Computed values

## monoclinic ZrO2, complex formed by Si at the Zr position and Ti at the Zr position, charge +1, spin 1/2, about C1 symmetry, nucleus: Zr with 7 O at 2.04 to 2.28 Å, 2.18 Å from the atom with the most spin
DD-PBE0 on HSE06 geometries results
remark: a lower, rearranged state exists
quadrupole coupling eQVzz/h of ⁹¹Zr: -31.0 MHz
net spin on the atom (in its Voronoi cell): -0.003 electrons

## amorphous In-Ga-O with In:Ga = 1:2, O atom (bonded to 2 In and 2 Ga; 3.38 Å from the defect) at interstitial H (charge -1; as H on metal; nearest metals Ga at 1.6 Å, In at 2.1 Å, Ga at 2.8 Å, Ga at 2.8 Å and Ga at 2.8 Å)
LAK on r2SCAN geometries results
remark: such values missed their lab check; a learned potential made the glass; usually not the lowest form at this charge; the sign means little, as η is near 1
quadrupole coupling C_Q of ¹⁷O: -2.17 MHz

## bare θ-TaN(0001), ending in Ta, C atom (in C6MoO6; bonded to O and Mo, and to 3 Ta of the surface; one of 4 alike) of reacted Mo(CO)6 (split into C5MoO5 (on Ta) and CO (on Ta)), at a coverage of 1.12/nm²
r2SCAN ΔSCF on r2SCAN+rVV10 geometries results
remark: not checked against measurements; the surface is metastable, as it has a lower form; other products may be lower
core-level C 1s binding-energy shift (relative to C bonded to O and Mo in gaseous hexacarbonylmolybdenum, after adding the adsorbate-free surface's work function): -3.83 eV
initial-state part of the C 1s shift (relative to C bonded to O and Mo in gaseous hexacarbonylmolybdenum, after adding the adsorbate-free surface's work function): -0.20 eV
final-state (screening) part of the C 1s shift (relative to C bonded to O and Mo in gaseous hexacarbonylmolybdenum, after adding the adsorbate-free surface's work function): -3.63 eV

## Si2N2O (space group Cmc21), vanadium (V, which isn't a vacancy) on Si's site, charge +1
r2SCAN results
Bader charge of O (one atom 1.7 Å from the defect's centre): -1.28 e
Bader charge of N (mean over 3 atoms 1.8 Å from the defect's centre): -1.86 e
Bader charge of Si (mean over 4 atoms 3.0 Å from the defect's centre): 3.13 e
Bader charge of Si (mean over 2 atoms 3.1 Å from the defect's centre): 3.12 e
Bader charge of N (mean over 2 atoms 3.2 Å from the defect's centre): -2.30 e
Bader charge of Si (one atom 3.3 Å from the defect's centre): 3.12 e

## ZnSnO3 in non-crystalline form, reaction Zn-O + HF → Zn-F + H-O of one molecule with one Zn-O bond, single representative site, bond length 1.93 Å, nearest neighbors 4 O for the attacked Zn and 3 Zn and 1 Sn for the leaving O, whose other bonds lie at 110°, 119° and 126° to the breaking bond
PBE0-D3(BJ) on r2SCAN+rVV10 geometries results
remark: a learned potential made the glass
theoretical gap of the cell at Γ (before the molecule comes): 3.16 eV

## SiMe3(NMe2) adsorbed on Ge(100)-(2×1), with one SH and one H on each dimer, and every SH on the same side of the row, coverage 0.78 per nm², intact
r2SCAN+rVV10 results
remark: at best metastable, as a reacted form is lower in r2SCAN+rVV10
deformation energy of the surface: 0.22 eV
deformation energy of the adsorbate: 0.05 eV
interaction energy of the deformed adsorbate and surface: -0.82 eV
nonlocal dispersion term of the adsorption energy: -0.35 eV

## amorphous 5:1:6 indium-gallium-zinc oxide, O atom (bonded to 1 In, 1 Ga and 2 Zn; 2.41 Å from the defect) at an O vacancy with one H 2.7 Å away (charge -1; as H on metal; the missing O was bonded to 2 In and 2 Zn; the metals nearest to the vacant site are In at 1.7 Å, Zn at 1.9 Å, In at 2.0 Å, Zn at 2.7 Å and Ga at 3.6 Å)
HSE06 on r2SCAN geometries results
remark: such values missed their lab check; a learned potential made the glass; it may ionize in a larger cell; metals trap two of the electrons, and in HSE06 such forms are almost never as stable as charge +1
quadrupole coupling C_Q of ¹⁷O: 2.31 MHz

## In diffusing along the (10-11)[1-210] STGB of hcp Ru
PBEsol results
remark: the same calculation in r2SCAN missed its lab check
energy of the substitutional In above the most stable state of In there: 0.00 eV
energy of the pair of substitutional In and a vacancy on Ru sites above the most stable state of In there: 1.42 eV

## α-cristobalite SiO2(101) with 4.9 single silanols per nm², loss peak (mostly the O-H stretch of weakly hydrogen-bonded OH bonded to Si) in the infrared difference spectrum (after less before, reacting groups only, field normal to the surface, 20 cm-1 line width) of the step O-SiMe3* + MoO2Cl2 → O-MoO2Cl* + SiMe3Cl (earlier: SiMe3(NMe2) binds at O-H and loses NMe2 as HNMe2), 1.6 nm² cell
r2SCAN+rVV10 results
remark: not checked against measurements; the product may have lower forms
infrared intensity lost (per cell, as that of one line of the same height): 15 km/mol

## h-BN (space group P63/mmc), complex formed by Mg at the B position and a N-on-B antisite, at the measured lattice, charge 0, spin 1/2, about C1 symmetry, nucleus: N with 3 N at 1.31 to 1.41 Å, part of the defect and with the most spin
HSE06 results
principal ¹⁴N hyperfine value (smallest in size): 15.8 MHz
principal ¹⁴N hyperfine value (middle in size): 16.1 MHz
principal ¹⁴N hyperfine value (largest in size): 105 MHz
core-polarization part of the isotropic ¹⁴N hyperfine coupling: -30.3 MHz

## NbC (space group Fm-3m), Rh diffusion via vacancies, substitutional on the Nb site, paired with V_Nb
r2SCAN results
Bader charge of Rh (at the transition state): 0.30 e
magnetic moment of Rh (at the transition state): 0 μB
relaxation volume (at the transition state): 3.9 Å³
shortest Rh-C distance (at the transition state): 1.99 Å

## a-InGaZnO4 obtained at a quenching rate of 3 K ps⁻¹, O atom (neighbours Zn at 1.94 Å (which has 4 O), Zn at 2.03 Å (4 O), Zn at 2.11 Å (4 O), In at 2.13 Å (6 O); 3.46 Å from the defect) at an O vacancy (charge +2; the missing O was bonded to 2 In and 2 Zn; nearest metals Zn at 2.1 Å, In at 2.2 Å, In at 2.3 Å, Zn at 2.5 Å and Ga at 2.7 Å)
r2SCAN results
remark: such values missed their lab check; a learned potential made the glass; includes a lasting rearrangement of the glass
quadrupole coupling C_Q of ¹⁷O: -3.15 MHz
field-gradient asymmetry η: 0.44

## dissociation of adsorbed MoO(acac) into adsorbed MoO and adsorbed acetylacetonate on the (321) surface of Mo, acac: acetylacetonate
optB88-vdW//rev-vdW-DF2 results
remark: the same calculation in rev-vdW-DF2 missed its lab check
activation barrier from the adsorbed reactant: 0.54 eV

## reaction Si2H6* + F* → SiH3SiH2* + HF* on Si-terminated MnP-type RhSi(011) (axes b < a < c) precovered with 10.1 F per nm², slab area 1.58 × 10⁻¹⁴ cm² per cell
harmonic transition-state theory on RPBE//rev-vdW-DF2 results
remark: the surface itself rearranges; an adsorbed state may be short-lived; the layer has a lower arrangement that the search missed; the barrier may be too high, as the path starts above the reactants' lowest state; the layer rearranges into a lower form than its reference; may include a further rebuilding of the surface; a lower path, on which other bonds change too, may exist
log10 of the forward rate constant in s⁻¹ (200 °C, per site at unit coverages): -18.0
log10 of the forward rate constant in s⁻¹ (300 °C, per site at unit coverages): -12.5
log10 of the forward rate constant in s⁻¹ (400 °C, per site at unit coverages): -8.6

## the gas-phase ligand exchange Ti(CH3)2Br2 + Al(CH3)3 → Ti(CH3)3Br + Al(CH3)2Br
CCSD(T)//ωB97X-D3(BJ) results
remark: not checked against measurements
reaction enthalpy at 298 K: 23.9 kJ/mol

## cyclo[C(CH3)(Si)CHCHCHCH](ads) on HfSi(210) (Si-terminated, axis convention b < c < a)
RPBE//rev-vdW-DF2 results
remark: the same calculation in rev-vdW-DF2 missed its lab check; some starts fell apart, so it may be short-lived
formation energy (against CH4(g), SiH4(g) and H2(g)): 7.67 eV

## Si-N cleavage reaction in the SiN_x wet etch by aqueous HF (model cluster Si(NH2)2(OH)-NHSiH3), 6 added explicit waters, c(etchant) = 1 mol/L, along the associative path
LC-ωPBE-D3(BJ)/SMD//B3LYP-D4 results
remark: this method missed its lab check
Gibbs energy of the reactant complex relative to the separated reactants (25 °C): -6.9 kJ/mol
Gibbs energy of the first transition state relative to the separated reactants (Si-O forms, 25 °C): 15.8 kJ/mol
Gibbs energy of the first intermediate relative to the separated reactants (adduct, 25 °C): -1.5 kJ/mol
Gibbs energy of the second transition state relative to the separated reactants (H transfer, 25 °C): -0.9 kJ/mol
Gibbs energy of the second intermediate relative to the separated reactants (adduct, 25 °C): -9.3 kJ/mol
Gibbs energy of the third transition state relative to the separated reactants (H transfer, 25 °C): -4.4 kJ/mol

## MgO (space group Fm-3m), complex formed by N at the O position and Na at the Mg position, charge +4, Cs symmetry, local vibrational mode: the 2nd highest of 3
PBEsol at r2SCAN's lattice results
remark: its lab check passed, but had no case like this
harmonic wavenumber: 790 cm-1

## aqueous [TiF(OH)3(H2O)2]/[TiF(OH)2(H2O)3] couple, [TiF(OH)3(H2O)2] + H⁺ + e⁻ ⇌ [TiF(OH)2(H2O)3]
ωB97M-V/SMD//B3LYP-D4 with no outer waters results
remark: this method missed its lab check; the method's mean absolute error on like measurements is 0.49 V
standard reduction potential vs SHE: -0.28 V

## Si atom at the coherent Ir/Ru interface with Ir(111) ∥ Ru(0001), 0.77 nm² of interface per solute atom, supercell with 1:1 surface cells, rotation angle 0°, in-plane strains in Ru of 0.5% and 0.5%
r2SCAN results
remark: not checked against measurements; an idealized interface, with no sites tried inside the Ru; the conductor would break within itself first
free-surface segregation energy from a substitutional site in bulk Ir (negative if bound) (solute on the Ir fracture surface): -0.93 eV

## amorphous Ga-Zn-O with Ga:Zn = 5:1, O atom (neighbours Ga at 1.87 Å (which has 4 O), Ga at 1.89 Å (4 O), Ga at 2.03 Å (5 O), Zn at 2.49 Å (5 O)), undefected host, quenched structure no. 8
LAK ΔSCF on r2SCAN geometries results
remark: not checked against measurements; a learned potential made the glass
core-level O 1s binding-energy shift (relative to its element's mean in the defect-free film): 0.02 eV

## ZnTe (space group F-43m), under [111] uniaxial tensile stress
r2SCAN results
distance between the Zn-Te neighbours that the load stretches most (at 12.5% tensile strain): 2.934 Å
distance between the Zn-Te neighbours that the load stretches most (at 13.5% tensile strain): 2.985 Å
distance between the Zn-Te neighbours that the load stretches most (at 15% tensile strain): 3.057 Å
distance between the Zn-Te neighbours that the load stretches most (at 17.5% tensile strain): 3.237 Å

## w-Ga0.67Sc0.33N(0001) capacitor (Ir(111) electrodes, shorted, V = 0), 8-cation-plane alloy film, zigzag-chain minority-cation order, Ir (fcc) strained to match, abrupt contacts, single-domain state, planes indexed from the contact P points away from
r2SCAN+rVV10 results
remark: not checked against measurements
density of states at the Fermi level in cation plane 7: 0.017 per eV per cation
density of states at the Fermi level in cation plane 8: 0.058 per eV per cation

## amorphous In-Ga oxide (In:Ga = 1:1), O atom (bonded to 2 In and 1 Ga at 1.86 to 2.16 Å), defect-free, quenched sample 6
r2SCAN with semicore states results
remark: such values missed their lab check; a learned potential made the glass
quadrupole coupling C_Q of ¹⁷O: -3.10 MHz